Computed values

Calculations on the neutral V_C defect (next to 3 Si and 1 Ti) in C₂SiTi (space group P3m1) (-1.5% biaxial strain in the (0001) plane of the ordered structure, 32-atom supercell, referenced to the pure elements) with DFT-LDA (remark: doubtful: it includes the strain energy of another functional's geometry) yield a formation energy of 1.91 eV.
Calculations on the neutral Fᵢ defect in graphite (carbon) (space group P6₃/mmc) (simulation box of 36 atoms) with rVV10 yield a largest shift of a host atom of 0.213 Å.